Simulation summary

Calculations on a surface Ti atom (bonded to 5 O, and to N of the adsorbate; 0.6 Å below the adsorbate-free surface's top heavy atom; one of 3 alike) beside the adsorbed product of the step Ta(NMe2)5 → Ta(NMe2)4* + NMe2* on bare anatase-phase TiO2 (101) substrate (coverage 0.86 per nm²) with r²SCAN ΔSCF on r²SCAN+rVV10 geometries (remark: its lab check passed, but had no case like this; the product may have lower forms; less sure for a transition metal in a compound) yield an initial-state contribution to the substrate-referenced titanium 2p3/2 binding-energy shift of -0.13 eV.